DFT results

crystal & space group & functional & computed band gap energy Eg of the free-standing monolayer [eV] \\
\hline
CaBi₂O(BO₃)₂ & Pnma & hybrid DFT (HSE06) & 4.63 \\
BAsO₃ & P2₁/c & hybrid DFT (HSE06) & 6.05 \\